DFT results

| formula | symmetry | case | functional | remark | defect formation enthalpy ΔH_f [eV] |
|---|---|---|---|---|---|
| In8PAs6Sb | Fmm2 | neutral P-on-As antisite (site 1 of 2), 32-atom cell, from the pure elements | r2SCAN | - | 0.1 |
| orthorhombic PdCuGaO4 | Imma | V_Ga⁰ defect, 28-atom supercell, referenced to the pure elements | PBEsol | - | 5.8 |
| hexagonal Y10In3Te3 | P-62m | V_In⁰ defect, 32-atom supercell, referenced to the pure elements | r2SCAN+D3(BJ)-ATM | - | 3.2 |
| orthorhombic Zr3PtN | Cmcm | V_Zr⁰ defect (15-fold site), 30-atom supercell, referenced to the pure elements | r2SCAN+SOC | doubtful: it includes the strain energy of another functional's geometry | 3.8 |